Calculated properties

* orthorhombic Ac3P2S (space group No. 71): DFT-r2SCAN formation energy from the elements -2.00 eV atom⁻¹
* YAlSe3 (space group Cmc21), (010) surface: band alignment in G0W0 (on r2SCAN's bands) G0W0 ionization potential 7.63 eV, E_vac − E_CBM (G0W0, most stable face) 4.26 eV
* YCrO4 (space group I41/amd): r2SCAN+U formation energy from the elements -2.79 eV atom⁻¹
* tetragonal Y3PtAg2 (space group No. 123), (110) surface: DFT-r2SCAN γ_surf 1.07 J m-2
* RbNaO (space group P4/nmm): EOM-CCSD mean F-center absorption energy (EOM-CCSD) 3.78 eV, lowest F-center absorption energy (EOM-CCSD) 3.677 eV, F-center band splitting (EOM-CCSD) 0.16 eV
* In5SnSb3Te (space group P1), (03-1) surface: the study of adsorption in HSE06 (starting from r2SCAN's structures) (remark: on one of two sides that nearly tie) HSE06 adsorption energy of H 0.42 eV
* orthorhombic Y2MoTe3O12 (space group No. 62): r2SCAN+rVV10 D_calc 5.64 g/cc, decomposition energy ΔE_d (compound minus competing phases) -26 meV atom⁻¹, cohesive energy E_c 5.38 eV atom⁻¹
* orthorhombic Y2Se3 (space group No. 70), (102) surface: DFT-r2SCAN γ_surf 0.60 J m-2
* Heusler GdPd2In: DFT-r2SCAN compression modulus 110 GPa
* orthorhombic LaSnBi (space group No. 63): DFT-r2SCAN surface energy for the energetically favored orientation and termination 0.64 J m-2
* orthorhombic ordered In0.2Al0.8Sb (space group No. 44), (110) surface: DFT-r2SCAN γ_surf 0.74 J m-2
* beta-Si3N4 (space group No. 176), manganese incorporated on the silicon sublattice: the study of a defect (r2SCAN, along one configuration coordinate) FWHM of the defect emission band at room temperature 0.65 eV, HR factor of the defect 7.2
* YZr4N6 (space group C2/m): r2SCAN+rVV10 total magnetic moment per atom 0.00 μ_B/atom
* orthorhombic NaPb3Te4 (space group No. 65): r2SCAN+rVV10 D_calc 7.30 g/cc, decomposition energy ΔE_d (compound minus competing phases) 48 meV atom⁻¹, cohesive energy E_c 3.09 eV atom⁻¹, total DOS at the Fermi energy 0.73 per eV per atom
* MgPt2Si2 (space group C2/m): DFT-r2SCAN compression modulus 147 GPa
* MnNbOF5·4H2O (space group P21): r2SCAN+U+rVV10 mean atomic volume 9.9 Å³ per atom
* MnIn8Ga7Al16O48 (space group C2): DFT-r2SCAN compression modulus 124 GPa
* MgGeAs2 (space group I-42d): py-sc-fermi, on r2SCAN's energies with HSE06's band edges (remark: or less) base-10 logarithm of the conduction-band electron concentration (cm⁻³) at room temperature 5.2
* orthorhombic Rb2HgTe2 (space group No. 72): G0W0 from r2SCAN calculated G0W0 band gap 2.54 eV
* HfCu2 (space group I4/mmm), (001) surface: DFT-r2SCAN γ_surf 2.07 J m-2
* tetragonal MgAl2GeN4 (space group No. 121): PBE0 total magnetic moment per atom 0.00 μ_B/atom
* tetragonal UCoAs2 (space group No. 129), (201) surface: DFT-r2SCAN γ_surf 1.34 J m-2
* Mg24HgZn4Ni3O32 (space group I4/mmm), (103) surface: r2SCAN+U (remark: may be polar) γ_surf 1.58 J m-2
* NaCl-type PaAs: DFT-r2SCAN D_calc 10.52 g/cc, decomposition energy ΔE_d (compound minus competing phases) -166 meV atom⁻¹, cohesive energy E_c 5.83 eV atom⁻¹, total DOS at the Fermi energy 0.82 per eV per atom